Computed values

AgTeO2F in No. 11 by r²SCAN+rVV10 -> Ag 4d orbital occupancy per atom 9.9, barycentre of the filled part of the Ag 4d band referenced to the valence band edge Ev -1.25 eV, Te 5s orbital occupancy per atom 1.4, barycentre of the filled part of the Te 5s band referenced to the valence band edge Ev -9.19 eV, Te 5p orbital occupancy per atom 1.9, barycentre of the filled part of the Te 5p band referenced to the valence band edge Ev -5.28 eV
C22H14O in No. 2 by HSE06 hybrid DFT -> computed minimum vertical gap between the valence and conduction bands 3.29 eV, computed band gap with SOC 3.22 eV
C12H24CaCl2N6O7 in No. 5 by r²SCAN+rVV10 -> distance between the nearest hydrogen and chlorine atoms 2.09 angstrom, distance between the nearest calcium and oxygen atoms 2.32 angstrom
Li2CaUCl8 in No. 2 by r²SCAN+U -> energy above the convex hull 29 meV per atom, mass per unit volume 2.87 g cm⁻³
Mg4In3 in No. 176 by r2SCAN meta-GGA -> In 5s orbital occupancy per atom 1.5, DOS-weighted average of E − EF over occupied In 5s states -5.27 eV, In 5p orbital occupancy per atom 2.7, DOS-weighted average of E − EF over occupied In 5p states -3.08 eV
Sr2CoCuP2 in P-6m2 by r2SCAN meta-GGA -> ħω_p 0.30 eV, rms electron group velocity at EF 1.46 ×10⁵ m/s, λ × ρ0 876 ×10⁻¹⁶ Ω m², lowest plasma frequency ωp 0.18 eV, largest principal value of ωp 0.34 eV, resistivity scaling figure of merit ρλ for the best axis 683 ×10⁻¹⁶ Ω m²
NaAg2TcF8 in No. 10 by r²SCAN+rVV10 -> Tc-site Vzz 6.18 ×10²¹ V/m², technetium electric field gradient (EFG) asymmetry parameter 0.39, absolute value of the nuclear quadrupole coupling constant of technetium 19.3 MHz, highest NQR transition frequency for Tc 3.17 MHz
LaInGe2 in No. 105 by r2SCAN meta-GGA -> interband contribution to ε2 at 0.5 eV 54, interband contribution to ε2 at 0.75 eV 46, interband contribution to ε2 at 1 eV 36, interband contribution to ε2 at 1.25 eV 37, interband contribution to ε2 at 1.5 eV 31, interband contribution to ε2 at 2 eV 24
Sc5TiIr6 in No. 71 by r2SCAN meta-GGA -> orbital-resolved DOS at EF for Sc 3d (eV⁻¹ per Sc atom) 0.24, orbital-resolved DOS at EF for Ti 3d (eV⁻¹ per Ti atom) 0.81, orbital-resolved DOS at EF for Ir 5d (eV⁻¹ per Ir atom) 0.67
Sr3Ca2Al9 in No. 166 by r2SCAN meta-GGA -> interband contribution to ε2 at 3 eV 13, interband contribution to ε2 at 5 eV 4.8
EuHg2In in No. 225 by r2SCAN meta-GGA -> interband contribution to ε2 at 3 eV 10, interband contribution to ε2 at 5 eV 3.3
Ba2GeO2S2 in No. 11 by r2SCAN meta-GGA -> computed electronic band gap 3.30 eV
CaNi2Al10 in No. 63 by r2SCAN meta-GGA -> 400–700 nm absorption cross section per volume of a sphere in water in the small-particle limit 9.7 μm²/μm³, 700–1350 nm absorption cross section per volume of a sphere in water in the small-particle limit 2.8 μm²/μm³
Ti4NbB6 in No. 65 by r2SCAN meta-GGA -> stiffness coefficient c44 213 GPa, stiffness coefficient c55 257 GPa, stiffness coefficient c66 216 GPa
Sr2NiPtN in No. 123 by r2SCAN meta-GGA -> DOS at EF with SOC 0.34 per eV per atom
LiBaCrF6 in No. 14 by r²SCAN+U -> effective density of states in the valence band at 300 K 2.4e+21 per cm³, energy separation to the next valence band of the same spin 0.00 eV, energy spacing ΔE between the α- and β-spin valence-band tops 2.22 eV